Calculated properties

1. gaseous Ru(PMe3)⁻, doublet, anion of: (trimethylphosphine)ruthenium: ωB97X-D3(BJ) internuclear separation R(Ru–P) 2.117 Å